DFT results

Compound & Case & Theory & Remark & Elastic stiffness coefficient c44 (Voigt notation) [GPa] & Elastic stiffness coefficient c55 (Voigt notation) [GPa] & Elastic stiffness coefficient c66 (Voigt notation) [GPa] \\
\hline
Hf0.5Zr0.5O2 (polar orthorhombic Pca2₁) doped with Ba on 3.12% of the cation sublattice and charge-balanced by vacancies on 1.56% of O sites & single-domain (111) epitaxial film at -1% in-plane biaxial strain, single Zr16Hf15BaO63 SQS, 1 ∥ long axis, 3 ∥ polarization defined relative to the fluorite phase & r2SCAN & not checked against measurements & 90 & 87 & 120 \\